[r2SCAN] Ca2PtInO6 (space group P21/c): heat of formation = -1.98 eV per atom
[r²SCAN+rVV10] La4AsP3 (space group Cmmm, No. 65): interband ε_2 at 3 eV = 7.8, interband ε_2 at 5 eV = 7.0